crystal, case, method, remark, E(TS) − E(adsorbed reactants) [eV], energy of the activated complex with the isolated reactants taken as zero [eV], "ΔE‡_rev, largest minimum-to-saddle increase [eV]", "overall barrier height including desorption, max(E_j − E_i) over all states i and later states j [eV]"
α-cristobalite SiO2(101) with 4.9 single silanols per nm², "reaction Ta-O-H* + ZnEt2 → Ta-O-ZnEt* + C2H6 (next cycle's ligand exchange; following O-H* + TaCl5 → O-TaCl4* + HCl and then O-TaCl4* + H2O → O-TaCl3(OH)* + HCl and then O-TaCl3(OH)* + H2O → O-TaCl2(OH)2* + HCl and then O-TaCl2(OH)2* + H2O → O-TaCl(OH)3* + HCl and then O-TaCl(OH)3* + H2O → O-Ta(OH)4* + HCl; the grafted Ta is bonded to one O and one OH of the surface), 1.63 nm² cell", RPBE//r2SCAN+rVV10, r2SCAN+rVV10 missed its lab check on barriers, 0.37, 0.91, 1.67, 0.91